First-principles data

r2SCAN predicts that YCo2Ni2Sn [Cmmm] has a mean nearest-neighbour (NN) distance of cobalt for a coordination number of 8 of 2.578 Å.